First-principles data

MgZnP2Se6 [P2_1] by r2SCAN+rVV10 -> volume 23.5 A^3/atom
NdCoSi [P4/nmm], ISPIN = 1 by r2SCAN+rVV10 -> volume 19.1 A^3/atom
YFeSi [P4/nmm] by DFT-r2SCAN -> ΔEf -0.55 eV atom⁻¹
Sr(HF2)2 [Fddd], (110) surface by DFT-r2SCAN -> ionization energy 9.56 eV
TiPt2Zn [Pmmn] by DFT-r2SCAN -> compression modulus 209 GPa
LuCo2Si2 [I4/mmm] by DFT-r2SCAN -> D_calc 8.34 g cm⁻³, E_hull (compound itself excluded from the hull) -86 meV/atom, crystal binding energy relative to isolated atoms 5.37 eV atom⁻¹, DOS at the Fermi level 0.39 per eV per atom
Nb7CuB16 [P6/mmm], no spin by DFT-r2SCAN -> volume 9.2 A^3/atom
Nb4N5 [I4/m] by DFT-r2SCAN -> computed bandgap 0.00 eV